DFT results

CuAl<sub>7</sub> (C2/m), (001) biaxial strain, ε = -3.6% by r2SCAN => atomic volume 14.7 Å³/atom